1. 4L MoSe2 (AbA/BcB/CaC/AbA), sites lettered from the bottom, anions in capitals, doped by two symmetric gates, carriers at 300 K, atoms held fixed, steps are vacuum above minus below, each extrapolated to the plane midway between the outermost atoms: rev-vdW-DF2 with spin-orbit coupling (remark: the same calculation in r2SCAN+rVV10 missed its lab check) potential step at a p-type carrier density of 3×10¹³ cm⁻² -50.9 mV, potential step at a p-type carrier density of 1×10¹³ cm⁻² -110.7 mV, potential step at a p-type carrier density of 0.3×10¹³ cm⁻² -146.5 mV, potential jump at n = p = 0 -165.0 mV, potential step at an n-type carrier density of 0.3×10¹³ cm⁻² -145.8 mV, potential step at an n-type carrier density of 1×10¹³ cm⁻² -108.0 mV
2. saddle point for the gas-phase OsO4 + H2 → OsO2(OH)2 addition, singlet path: ωB97X-D3(BJ) H···H distance (breaking bond) 0.91 angstrom, breaking-bond H-H bond order (Mayer) 0.64, H-O distance (forming bond) 1.48 angstrom, Mayer bond order (MBO) of the H–O bond being formed 0.25
3. Ti2AlC (P63/mmc), Ag diffusion via vacancies, on Al's site, paired with a vacancy of Al: optB86b-vdW on r2SCAN geometries (remark: the same calculation in r2SCAN missed its lab check) activation energy of diffusion at a fixed vacancy concentration 0.70 eV
4. clean Ru(0001) surface, reaction Ru(EtCp)2 → C14H17Ru* + H* (by C-H scission; Ru(EtCp)2 = bis(ethylcyclopentadienyl)ruthenium) at a full inhibitor layer of diethyl disulfide (bound by Et2S2 → 2 C2H5S*; 2.5 per nm²), 1.57 nm² cell, gas at 10 Pa: transition-state theory on rev-vdW-DF2//r2SCAN+rVV10 (remark: not checked against measurements; an unconfirmed saddle; the inhibitors move aside, over an unknown barrier; with estimated vibrations) activation energy of the reaction from the adsorbed state, from the local Arrhenius slope at 250 °C 0.62 eV, log10 of the forward rate constant from the adsorbed state (s⁻¹) at 250 °C 6.9, log10 of the reverse rate constant in s⁻¹ at 250 °C 10.0, log10 of the reactive sticking coefficient at 250 °C -7.7
5. α-Al2O3 (R-3c), Sb on Al's site, net spin 1 μB at charge -3 and 0 μB at charge -4, in a metastable form at charge -4: HISS (remark: one charge is never the lowest (negative U); an unsure charge correction; such values missed their lab check) optical ionization energy (vertical) for electron detrapping from charge -4 2.62 eV, vertical photoluminescence energy for hole capture at charge -4 6.83 eV
6. the gas-phase dissociative electron attachment e⁻ + Fe(PF3)2 → Fe(PF3)⁻ + PF3: PBE0-D3(BJ)//ωB97X-D3(BJ) (remark: not checked against measurements) thermodynamic threshold energy at 0 K 0.12 eV
7. gaseous SeO(OH), name: hydroxooxoselenium: binary-encounter-Bethe (BEB) theory on Hartree-Fock orbitals with an ωB97M-V threshold (remark: not checked against measurements) total electron impact ionisation cross-section at 70 eV 6.22 Å², total electron impact ionisation cross-section at 100 eV 6.27 Å², total electron impact ionisation cross-section at 200 eV 5.23 Å², total electron impact ionisation cross-section at 500 eV 3.20 Å², total electron impact ionisation cross-section at 1000 eV 1.97 Å²
8. substitutional Pt at the Ir site 0.8 Å below the Si-terminated IrSi(011) surface, axes b < a < c: rev-vdW-DF2 (remark: this method missed its lab check on pure metals) ΔE_sub (Pt from Pt(s), Ir to Ir(s)) -0.52 eV, E_segr from a like site at 3.5 Å depth to this site (negative if exothermic) -0.20 eV